DFT results

HfPtO₄ (I4₁md, No. 109) by MACE-MPA-0 (machine-learned potential) → elastic modulus C44 71.36 GPa, ν_VRH 0.355, vL (polycrystal) 5.354 km/s, vt (polycrystal) 2.539 km/s, Debye characteristic temperature from elastic data 371.1 K
TaNb₂TiCo₈ (P3m1, No. 156) by MACE-MPA-0 (machine-learned potential) → elastic modulus C44 51.56 GPa, ν_VRH 0.356, vL (polycrystal) 5.464 km/s, vt (polycrystal) 2.581 km/s, Debye characteristic temperature from elastic data 370.4 K
Ru₂NiAl₂ (I4mm, No. 107) by PET-OMat-S (machine-learned potential) → elastic modulus C44 122.0 GPa, ν_VRH 0.306, vL (polycrystal) 6.192 km/s, vt (polycrystal) 3.271 km/s, Debye characteristic temperature from elastic data 462.0 K
In₅Ga₂Sb₇ (R3m, No. 160) by r2SCAN meta-GGA → elastic modulus C44 21.23 GPa, ν_VRH 0.279, empirical-model Hv 3.539 GPa, vL (polycrystal) 3.709 km/s, vt (polycrystal) 2.054 km/s, Debye characteristic temperature from elastic data 211.5 K
Ti₅WZn₂ (I4/mmm, No. 139) by PET-OMAD-S (machine-learned potential) (remark: doubtful: the cell is unstable against strain in DFT) → elastic modulus C44 59.95 GPa, ν_VRH 0.405, vL (polycrystal) 4.566 km/s, vt (polycrystal) 1.825 km/s, Debye characteristic temperature from elastic data 246.9 K
CaLaZn (I4mm) by SevenNet-l3i5 (machine-learned potential) → elastic modulus C44 11.64 GPa, ν_VRH 0.304, vL (polycrystal) 2.854 km/s, vt (polycrystal) 1.516 km/s, Debye characteristic temperature from elastic data 160.7 K
GdGa₂Sb (P4/mmm, No. 123) by SevenNet-l3i5 (machine-learned potential) → elastic modulus C44 20.02 GPa, ν_VRH 0.375, vL (polycrystal) 3.223 km/s, vt (polycrystal) 1.442 km/s, Debye characteristic temperature from elastic data 170.4 K
CoAu₂Pd (P4/mmm, No. 123) by MACE-MPA-0 (machine-learned potential) → elastic modulus C44 73.80 GPa, ν_VRH 0.367, vL (polycrystal) 3.678 km/s, vt (polycrystal) 1.684 km/s, Debye characteristic temperature from elastic data 225.8 K
Ni4CoAl5 (P4/mmm) by SevenNet-0 (machine-learned potential) → elastic modulus C44 73.89 GPa, ν_VRH 0.380, vL (polycrystal) 6.239 km/s, vt (polycrystal) 2.741 km/s, Debye characteristic temperature from elastic data 403.1 K
Sn3Si4Ge7 (R3m), R3m order with 29% unlike pairs by GFN1-xTB (tight binding) → elastic modulus C44 25.14 GPa, ν_VRH 0.313, empirical-model Hv 4.290 GPa, vL (polycrystal) 4.755 km/s, vt (polycrystal) 2.481 km/s, Debye characteristic temperature from elastic data 282.2 K
SnGe₂STe₂ (P3̄m1, No. 164) by PET-MAD-S 1.6 (machine-learned potential) → elastic modulus C44 43.46 GPa, ν_VRH 0.255, vL (polycrystal) 3.850 km/s, vt (polycrystal) 2.209 km/s, Debye characteristic temperature from elastic data 246.5 K
Hf₄MoGe₃ (I4/mcm, No. 140) by PET-MAD-S 1.6 (machine-learned potential) → elastic modulus C44 39.27 GPa, ν_VRH 0.299, vL (polycrystal) 4.384 km/s, vt (polycrystal) 2.347 km/s, Debye characteristic temperature from elastic data 298.8 K
Cu₃AgIn₅ (I4̄m2, No. 119) by PET-OMat-S (machine-learned potential) → elastic modulus C44 16.93 GPa, ν_VRH 0.353, vL (polycrystal) 3.292 km/s, vt (polycrystal) 1.569 km/s, Debye characteristic temperature from elastic data 190.6 K
Mg3HgS2Se2 (R3m) by SevenNet-0 (machine-learned potential) → elastic modulus C44 13.04 GPa, ν_VRH 0.357, vL (polycrystal) 4.152 km/s, vt (polycrystal) 1.959 km/s, Debye characteristic temperature from elastic data 221.5 K
Hf₂ZrS₅Se (P3m1, No. 156) by PET-OMAD-S+D3(BJ) (machine-learned potential) → elastic modulus C44 20.37 GPa, ν_VRH 0.217
Hf2Pt2GaBi (P-4m2) by PET-OMat-S+D3(BJ) (machine-learned potential) → elastic modulus C44 64.92 GPa, ν_VRH 0.327, vL (polycrystal) 4.069 km/s, vt (polycrystal) 2.064 km/s, Debye characteristic temperature from elastic data 250.7 K
Ni₂Al₃ (P3̄m1, No. 164), with the lattice vectors of Rh₂Al₃ by PET-OMat-S (machine-learned potential) → elastic modulus C44 65.76 GPa, ν_VRH 0.170, vL (polycrystal) 6.061 km/s, vt (polycrystal) 3.823 km/s, Debye characteristic temperature from elastic data 501.2 K
Sc₃Ag₃VSe₈ (R3̄m, No. 166) by PET-OMat-S (machine-learned potential) → elastic modulus C44 0.75 GPa, ν_VRH 0.429
Co2NiGa (P4/mmm) by PET-OMat-S (machine-learned potential) (remark: doubtful: the cell is unstable against strain in DFT) → elastic modulus C44 98.07 GPa, ν_VRH 0.351
WNi₇ (P6̄m2, No. 187) by PET-OMat-S (machine-learned potential) → elastic modulus C44 68.35 GPa, ν_VRH 0.327, vL (polycrystal) 5.549 km/s, vt (polycrystal) 2.814 km/s, Debye characteristic temperature from elastic data 418.0 K
ordered Sc₀.₂In₀.₄Al₀.₄N (R3m, No. 160) by PET-OMat-S (machine-learned potential) → elastic modulus C44 44.99 GPa, ν_VRH 0.311, vL (polycrystal) 6.813 km/s, vt (polycrystal) 3.566 km/s, Debye characteristic temperature from elastic data 497.7 K
Ce₂S₂Te (P3̄m1, No. 164) by PET-OMat-S (machine-learned potential) → elastic modulus C44 27.01 GPa, ν_VRH 0.309, vL (polycrystal) 3.778 km/s, vt (polycrystal) 1.987 km/s, Debye characteristic temperature from elastic data 213.7 K
Ti5GeSi2 (I4/mcm) by SevenNet-0 (machine-learned potential) → elastic modulus C44 59.67 GPa, ν_VRH 0.325, vL (polycrystal) 6.609 km/s, vt (polycrystal) 3.368 km/s, Debye characteristic temperature from elastic data 447.7 K
ordered Sn₀.₃₇₅Ge₀.₃₇₅Si₀.₂₅ (R3m, No. 160) by PET-OMat-S (machine-learned potential) → elastic modulus C44 25.79 GPa, ν_VRH 0.265, empirical-model Hv 4.176 GPa, vL (polycrystal) 4.250 km/s, vt (polycrystal) 2.404 km/s, Debye characteristic temperature from elastic data 264.2 K
ZnGa₂GeO₆ (R3, No. 146) by SevenNet-l3i5+D3(BJ) (machine-learned potential) → elastic modulus C44 57.70 GPa, ν_VRH 0.331, vL (polycrystal) 6.893 km/s, vt (polycrystal) 3.462 km/s, Debye characteristic temperature from elastic data 536.7 K
Na2LiVH6 (Fm-3m) by DFT (PBEsol) → elastic modulus C44 27.74 GPa, maximum spin magnetic moment on a single atom 1.732 Bohr magnetons, ν_VRH 0.203, vL (polycrystal) 6.317 km/s, vt (polycrystal) 3.855 km/s, Debye characteristic temperature from elastic data 587.0 K
TiNbInC (P3̄m1, No. 164) by MACE-MPA-0 (machine-learned potential) → elastic modulus C44 69.26 GPa, ν_VRH 0.279, vL (polycrystal) 5.932 km/s, vt (polycrystal) 3.282 km/s, Debye characteristic temperature from elastic data 434.2 K
Pb₆SSe₃Te₂ (P3m1, No. 156) by PET-OMAD-S (machine-learned potential) → elastic modulus C44 41.86 GPa, ν_VRH 0.293, vL (polycrystal) 3.037 km/s, vt (polycrystal) 1.643 km/s, Debye characteristic temperature from elastic data 176.6 K
ordered CsCaP₀.₅As₀.₅ (P4mm, No. 99) by MACE-MPA-0 (machine-learned potential) → elastic modulus C44 7.71 GPa, ν_VRH 0.293, vL (polycrystal) 3.314 km/s, vt (polycrystal) 1.794 km/s, Debye characteristic temperature from elastic data 181.9 K
Ti₆CoPd (I4/mmm, No. 139) by SevenNet-l3i5 (machine-learned potential) (remark: doubtful: it relaxed to a cell whose proportions differ from the given one's by over 8%) → elastic modulus C44 28.65 GPa, ν_VRH 0.396, vL (polycrystal) 5.347 km/s, vt (polycrystal) 2.215 km/s, Debye characteristic temperature from elastic data 298.4 K
Y₂Mn₃CoSi₄ (P4̄m2, No. 115) by r2SCAN meta-GGA (remark: doubtful) → elastic modulus C44 104.2 GPa, ν_VRH 0.206, vL (polycrystal) 6.555 km/s, vt (polycrystal) 3.988 km/s, Debye characteristic temperature from elastic data 525.0 K
Ru₃CuAl₆ (P3m1, No. 156) by MACE-MPA-0 (machine-learned potential) → elastic modulus C44 55.05 GPa, ν_VRH 0.295, vL (polycrystal) 6.197 km/s, vt (polycrystal) 3.341 km/s, Debye characteristic temperature from elastic data 444.4 K